First-principles data

formula; symmetry; system; theory; Ni magnetic moment in the lowest-energy configuration [Bohr magnetons]
NbC; Fm-3m; Ni diffusion via vacancies, replacing niobium, with a niobium-site vacancy as its partner; PBEsol on r2SCAN geometries; 0